1. MnNi15As4 (P4/mmm): r2SCAN+SOC orbital magnetic moment of manganese with spins along c 0.014 μ_B, orbital moment μ_L of Mn with magnetisation parallel to [110] 0.015 μ_B
2. Y3BeCrS7 (P63): r2SCAN+SOC orbital magnetic moment of chromium with spins along c -0.013 μ_B, orbital moment μ_L of Cr for spins parallel to the a axis -0.013 μ_B
3. cesium hexachlororhenate (Fm-3m): r2SCAN+SOC orbital magnetic moment of rhenium with spins along c -0.111 μ_B, orbital magnetic moment of chlorine with spins along c 0.010 μ_B, orbital moment μ_L of Re with magnetisation parallel to [110] -0.114 μ_B, orbital moment μ_L of Cl with magnetisation parallel to [110] 0.010 μ_B
4. Ni6PtCu5 (Immm): r2SCAN+SOC orbital magnetic moment of platinum with spins along c 0.077 μ_B, μ_orb of Pt (spins ∥ b) 0.070 μ_B
5. HfMnSi (Pnma): r2SCAN+SOC orbital magnetic moment of hafnium with spins along c -0.015 μ_B, orbital magnetic moment of manganese with spins along c 0.013 μ_B, orbital moment μ_L of Mn for spins parallel to the a axis 0.018 μ_B
6. MnPt4Cu3 (I4/mmm): r2SCAN+SOC orbital moment μ_L of Mn for spins parallel to the a axis 0.047 μ_B, orbital moment per Mn atom for M ∥ [0 1 0.64] 0.033 μ_B, orbital moment per Pt atom for M ∥ [0 1 0.64] -0.005 μ_B
7. LiSrLa3FeO8 (Amm2): r2SCAN+SOC orbital magnetic moment of iron with spins along c 0.002 μ_B, μ_orb of Fe (spins ∥ b) 0.019 μ_B
8. Sc2HfCo3 (P4/mmm): r2SCAN+SOC orbital magnetic moment of hafnium with spins along c -0.032 μ_B, orbital moment μ_L of Sc with magnetisation parallel to [110] -0.012 μ_B, orbital moment μ_L of Hf with magnetisation parallel to [110] -0.022 μ_B
9. VPd4Al (P4/mmm): r2SCAN+SOC μ_orb of V (spins ∥ b) 0.019 μ_B
10. FeAlF6 (P-31c): r2SCAN+SOC orbital magnetic moment of iron with spins along c 0.010 μ_B, orbital moment μ_L of Fe with magnetisation parallel to [1 −1 0] 0.011 μ_B
11. AgCrGeS3 (Cmcm): r2SCAN+SOC orbital moment μ_L of Cr for spins parallel to the a axis -0.020 μ_B, μ_orb of Cr (spins ∥ b) -0.019 μ_B
12. LiFe6Ge4 (R-3m): r2SCAN+SOC orbital magnetic moment of iron with spins along c 0.058 μ_B, orbital moment μ_L of Fe for spins parallel to the a axis 0.054 μ_B